{"compound": "Sc₂NbVN₄", "space_group": "P-6m2, No. 187", "method": "r2SCAN+rVV10", "E_form [eV atom⁻¹]": -1.85}
{"compound": "TlVO2F2", "space_group": "Ama2", "method": "r2SCAN", "average volume per atom [Å^3/atom]": 15.8}
{"compound": "ScMoB₃", "space_group": "Cmcm, No. 63", "method": "r2SCAN", "300 K resistivity of 8-nm-wide square nanowires calculated with the r²SCAN functional [uOhm cm]": 37.9}
{"compound": "Ba₄Hf₃TiO₁₂", "space_group": "Im-3m, No. 229", "method": "r2SCAN", "optical dielectric constant": 4.69, "wavenumber of the lowest optical phonon at the Γ point [cm⁻¹]": 19, "wavenumber of the highest vibrational mode at the Brillouin zone center with TO–LO splitting [cm⁻¹]": 803, "mean polar phonon frequency [cm⁻¹]": 19}